Computed values

crystal; space group; case; theory; remark; work function Φ [eV]
CaIrGa3; I4mm; (100) surface, 6.3 Å film; GGA-PBEsol; doubtful: the cell's symmetry or starting geometry may have kept it from a lower structure; 4.0